Calculated properties

| compound | symmetry | case | method | remark | result |
|---|---|---|---|---|---|
| excess Au atom in non-crystalline HfSiO4 | - | charge state -1, averaged over the lowest-energy site in each cell | r2SCAN | this method missed its lab check; a learned potential made the glass | d_NN of Au 2.66 Å |
| platinum | Fm-3m | substitutional Au (Pt site) at the 1/2⟨110⟩ dislocation of 60° character, b = 1/2⟨110⟩, line direction ⟨110⟩, slip plane (111), defect spacing of 8.3 Å along the line | PBEsol | - | Au nearest-neighbour distance in bulk 2.78 Å; q_Löwdin(Au), bulk 0.43 e |
| niobium metal | Im-3m | substitutional Au (Nb site) at the 1/2⟨111⟩ dislocation of edge character, b = 1/2⟨111⟩, line direction ⟨112⟩, slip plane (110), defect spacing of 8.0 Å along the line | PBEsol | - | Au nearest-neighbour distance in bulk 2.87 Å; q_Löwdin(Au), bulk 0.64 e |